MgCd4Te5 in R3m, no. 160, holes by r2SCAN with spin–orbit coupling => 300 K Seebeck coefficient when doped to 1e+21 carriers per cubic centimeter 30 μV K⁻¹
K6Co3Cl14 in P1, no. 1 by hybrid DFT (HSE06) => calculated energy band gap 1.29 eV
KBe2B3O7 in C2/c, no. 15, temp. 300 K by DFT (r2SCAN) => median mean free path of heat-carrying phonons 17 nm, median lifetime of heat-carrying phonons 5.4 ps
TiMnRuSn in I-4m2, no. 119 by DFT (r2SCAN) => maximum spin-wave velocity 42 km/s
zinc blende GaAs, Ga-Se pair (Ga_As–Se_As) by hybrid DFT (HSE06) => pair binding energy for Fermi level at the valence band maximum (positive means attraction) -0.07 eV, pair binding energy for Fermi level in the middle of the gap (positive means attraction) 0.55 eV, pair binding energy for Fermi level at the conduction band minimum (positive means attraction) 0.59 eV, pair binding energy for neutral pair from neutral constituents (positive means attraction) 1.27 eV
Rh5Ir2Pt5 in C2/m, no. 12 by DFT (r2SCAN) => electric field gradient (EFG) V_zz at iridium nuclei -0.90 ×10²¹ V/m², Ir-site field-gradient asymmetry parameter 0.59, magnitude of C_Q(Ir) 17.7 MHz, highest nuclear quadrupole resonance frequency of iridium 9.37 MHz
rutile (TiO2), vacancy-vacancy pair (Vac_O–Vac_O) by DFT (r2SCAN) (remark: sensitive to the host's soft mode; v_O–v_O(+4) may not be converged) => E_rel (lowest found at r = 4.92 Å, q = +4, zero at the nearest pair) 0.15 eV
tsumoite (BiTe) by r2SCAN with spin–orbit coupling (remark: The undoped crystal's own electrons and holes change the coefficient by 10 μV/K or more up to 10²⁰ per cm³ at 300 K, up to 10²⁰ at 600 K and up to 10²⁰ at 900 K, and the second set's often at heavier doping and lower temperature too. Those values, of which some even have their sign reversed, hang on the overlap, and on giving electrons and holes the same relaxation time. r2SCAN can close a real gap. HSE06 gives these bands no gap) => intrinsic a-axis thermopower at 600 K 13 μV K⁻¹, intrinsic a-axis thermopower at 900 K -28 μV K⁻¹, thermopower S (undoped, c direction, 300 K) 3 μV K⁻¹, thermopower S (undoped, c direction, 600 K) -78 μV K⁻¹, thermopower S (undoped, c direction, 900 K) -148 μV K⁻¹
Fe2Pd8Bi in C2/m, no. 12 by r2SCAN with spin–orbit coupling => m_orb(Fe) for M ∥ b 0.049 μ_B, m_orb(Fe) for M ∥ [1 0 −4] 0.053 μ_B
Y2HfPt2 in P4/mbm, no. 127 by DFT (r2SCAN) => electric field gradient (EFG) V_zz at hafnium nuclei 25.2 ×10²¹ V/m², magnitude of C_Q(Hf) 2057 MHz, highest nuclear quadrupole resonance frequency of hafnium 441 MHz
HoVO3 in P21/c, no. 14 by r2SCAN+U => largest sphere-integrated spin magnetic moment (4f moments omitted) 1.48 μ_B, mean spin splitting ⟨ΔE_s⟩ of the filled bands (topmost 1 eV) 0.016 eV, mean spin-splitting energy over the first 1 eV of the unoccupied bands 0.020 eV, min E(other magnetic orders) − min E(altermagnetic orders) 2.9 meV per magnetic atom
Ti3Mn2Ir in P4/mmm by DFT (r2SCAN) => magnitude of C_Q(Ir) 209 MHz, highest nuclear quadrupole resonance frequency of iridium 104 MHz
MgCo6P4 in P-6m2, no. 187 by DFT (r2SCAN) => smallest principal value of unscreened ħω_p 2.10 eV, lowest plasmon energy 21.55 eV, width of the hyperbolic region 0.00 eV
MnRu2Ir5 in I4/mmm, no. 139 by r2SCAN with spin–orbit coupling => μ_orb of Ru (spins ∥ c) -0.006 μ_B
CsAuSe2 in P4/mbm, no. 127, 197Au Mössbauer parameters by r2SCAN+rVV10 => Mössbauer quadrupole splitting of gold 2.23 mm/s, electric field gradient (EFG) V_zz at gold nuclei 20.2 ×10²¹ V/m², Au-site field-gradient asymmetry parameter 0.49
BaSrAuGe3 in Fmmm, no. 69 by DFT (r2SCAN) => Sr-site field-gradient asymmetry parameter 0.10
monoclinic AlNbO4 in C2/m, V on Nb's site, in the growth that favours it most by r2SCAN with HSE06 band edges => defect formation energy of the +1 charge state for E_F at the valence band edge -0.55 eV, defect formation energy of the 0 charge state for E_F at the valence band edge 0.30 eV, defect formation energy of the -1 charge state for E_F at the valence band edge 3.91 eV, defect formation energy of the -2 charge state for E_F at the valence band edge 8.80 eV
CrPSe3 in P21/m, no. 11 by DFT (r2SCAN) => Curie temperature (Tc) 115 K, magnetic transition temperature (MFA) 205 K, Curie–Weiss temperature 205 K, bandwidth of the spin-wave dispersion 63 meV, D_sw 84 meV Å², exchange stiffness constant 0.90 pJ/m
alpha-Li5AlO4, Ho substituting for Li, Wyckoff position 8c at (0.17, 0.62, 0.61), growth conditions giving the defect its lowest formation energy by r2SCAN with HSE06 band edges (remark: further charges may be stable) => defect formation energy at mid-gap 0.53 eV
6H-Ba3SmIr2O9 by DFT (r2SCAN) => electric field gradient (EFG) V_zz at iridium nuclei 31.6 ×10²¹ V/m², Ir-site field-gradient asymmetry parameter 0.00, magnitude of C_Q(Ir) 623 MHz, highest nuclear quadrupole resonance frequency of iridium 312 MHz
Zn2AlO2N in Cmc21, C on O's site by r2SCAN with HSE06 band edges (remark: further charges may be stable) => (-/2-) defect level below the bottom of the conduction band 0.13 eV
TmAcWO6 in P312 by DFT (r2SCAN) (remark: 4f levels left out) => heat of formation with spin-orbit effects included -3.258 eV per atom
Rb2K2Au2O in Immm, 197Au Mössbauer spectrum by DFT (r2SCAN) => Mössbauer quadrupole splitting of gold -0.27 mm/s, electric field gradient (EFG) V_zz at gold nuclei -2.40 ×10²¹ V/m², Au-site field-gradient asymmetry parameter 0.60
GeAs4Se7 in P-3m1, no. 164, conduction electrons by HSE06 with spin–orbit coupling => maximum PF/τ at 300 K with a Seebeck coefficient of at least 100 μV/K in magnitude 2.2 ×10¹⁰ W/(m K² s)